We ran DFT (r2SCAN) on TiCo2Sn [P4/mmm] (+1% biaxial strain in the (001) plane, other dimensions held) and found that its avg. NN distance rNN is 2.634 angstrom, its minimum first-shell distance around Ti is 2.602 angstrom and its maximum first-shell bond length around titanium is 2.602 angstrom.
We ran DFT (r2SCAN) on AgNi2Sn6 [No. 12] (+1.5% biaxial strain in (001), no Poisson relaxation) and found that its avg. NN distance rNN is 2.675 angstrom, its minimum first-shell distance around Ni is 2.616 angstrom and its maximum first-shell bond length around nickel is 2.860 angstrom.
We ran DFT (r2SCAN) on Co3Nb2Ru [No. 166] (+3% biaxial strain in (0001), no Poisson relaxation) and found that its avg. NN distance rNN is 2.593 angstrom, its minimum first-shell distance around Nb is 2.869 angstrom and its maximum first-shell bond length around niobium is 3.021 angstrom.
We ran DFT (r2SCAN) on GaN6Sc5 [No. 123] (at the lattice parameters of Sc5InN6) and found that its avg. NN distance rNN is 2.226 angstrom and its mean bond length between the Ga site and its 6 nearest neighbours is 2.241 angstrom.
When SnPb4S2Te3 [I4mm] (+1.6% biaxial strain in the (001) plane, other dimensions held) is calculated with hybrid DFT (HSE06), the avg. NN distance rNN is 2.948 angstrom, the minimum first-shell distance around Te is 3.080 angstrom and the maximum first-shell bond length around tellurium is 3.642 angstrom.
When Hf2N [No. 141] (at the lattice parameters of Ti2N) is calculated with DFT (r2SCAN), the avg. NN distance rNN is 2.069 angstrom and the mean bond length between the Hf site and its 3 nearest neighbours is 2.091 angstrom.
When Al3As4Ga [No. 160] (-3% biaxial strain in (0001), no Poisson relaxation) is calculated with DFT (PBEsol), the avg. NN distance rNN is 2.404 angstrom, the minimum first-shell distance around Ga is 2.402 angstrom and the maximum first-shell bond length around gallium is 2.418 angstrom.
We ran DFT (r2SCAN) on NbAs [I41md] (+1.12% shear strain between [001] and [110]) and found that its avg. NN distance rNN is 2.619 angstrom, its minimum first-shell distance around Nb is 2.619 angstrom and its maximum first-shell bond length around niobium is 2.632 angstrom.
We ran DFT (r2SCAN) on Cu4Ge3Sr [No. 123] (at the lattice parameters of SrAg4Ge3) and found that its avg. NN distance rNN is 2.693 angstrom and its mean bond length between the Cu site and its 4 nearest neighbours is 2.594 angstrom.
When anti-K2NiF4-type As2Ca4O (+1.5% biaxial strain in (100), no Poisson relaxation) is calculated with hybrid DFT (HSE06), the avg. NN distance rNN is 2.605 angstrom, the minimum first-shell distance around O is 2.273 angstrom and the maximum first-shell bond length around oxygen is 2.307 angstrom.
We ran DFT (PBEsol) on LiMnPd2 [No. 225] (at the lattice parameters of MnPd2Ga) and found that its avg. NN distance rNN is 2.643 angstrom and its mean bond length between the Li site and its 8 nearest neighbours is 2.643 angstrom.
We ran DFT (PBEsol) on MgPbSSe [P-6m2] (+1.6% biaxial strain in the (0001) plane, other dimensions held) and found that its avg. NN distance rNN is 2.827 angstrom, its minimum first-shell distance around Se is 2.751 angstrom and its maximum first-shell bond length around selenium is 3.069 angstrom.
We ran hybrid DFT (HSE06) on CrO2Sr [No. 123] (+2% biaxial strain in (100), no Poisson relaxation) and found that its avg. NN distance rNN is 2.171 angstrom, its minimum first-shell distance around Cr is 1.997 angstrom and its maximum first-shell bond length around chromium is 2.037 angstrom.
When Fe2Pd3Ni3 [Pmmm] (-3% biaxial strain in the (001) plane, other dimensions held) is calculated with DFT (PBEsol), the avg. NN distance rNN is 2.500 angstrom, the minimum first-shell distance around Fe is 2.488 angstrom and the maximum first-shell bond length around iron is 2.626 angstrom.
We ran DFT (r2SCAN) on VPt3 [I4/mmm] (on the lattice of VRu3) and found that its avg. NN distance rNN is 2.660 angstrom and its mean bond length between the Pt site and its 12 nearest neighbours is 2.674 angstrom.
We ran r²SCAN+D3(BJ) on 1T-HfTe2 (shear strain of +3.6% between the [11-20] and [0001] directions) and found that its avg. NN distance rNN is 2.873 angstrom, its minimum first-shell distance around Te is 2.873 angstrom and its maximum first-shell bond length around tellurium is 2.881 angstrom.
When Ba2MnO6Pb [No. 164] (uud state) is calculated with DFT (PBEsol), the avg. NN distance rNN is 2.100 angstrom.
We ran DFT (PBEsol) on Pb7Sc3 [No. 65] (at the lattice parameters of Gd3Pb7) and found that its avg. NN distance rNN is 3.222 angstrom and its mean bond length between the Sc site and its 12 nearest neighbours is 3.417 angstrom.
We ran hybrid DFT (HSE06) on CuO6V2 [No. 2] (-2.4% biaxial strain in (001), no Poisson relaxation) and found that its avg. NN distance rNN is 1.711 angstrom, its minimum first-shell distance around V is 1.626 angstrom and its maximum first-shell bond length around vanadium is 1.995 angstrom.
When Pt2S4Se2Sn [No. 156] (+1.5% biaxial strain in (0001), no Poisson relaxation) is calculated with HSE06+D3, the avg. NN distance rNN is 2.481 angstrom, the minimum first-shell distance around Sn is 2.567 angstrom and the maximum first-shell bond length around tin is 2.661 angstrom.
We ran hybrid DFT (HSE06) on Pb2SSnSrTe3 [No. 6] (uniaxially strained by +2% along [100], zero transverse strain) and found that its avg. NN distance rNN is 3.045 angstrom, its minimum first-shell distance around S is 2.776 angstrom and its maximum first-shell bond length around sulfur is 3.211 angstrom.
When CMo [No. 194] (at the lattice parameters of MoN) is calculated with DFT (PBEsol), the avg. NN distance rNN is 2.160 angstrom and the mean bond length between the C site and its 6 nearest neighbours is 2.160 angstrom.
When Hg2S3SeZn2 [No. 160] (at the lattice parameters of Cd2Zn2S3Se) is calculated with hybrid DFT (HSE06), the avg. NN distance rNN is 2.445 angstrom and the mean bond length between the Hg site and its 4 nearest neighbours is 2.532 angstrom.
When Cl3GeH4N [No. 146] (at the lattice parameters of H4SnNCl3) is calculated with r²SCAN+rVV10, the avg. NN distance rNN is 1.612 angstrom and the mean bond length between the Ge site and its 3 nearest neighbours is 2.362 angstrom.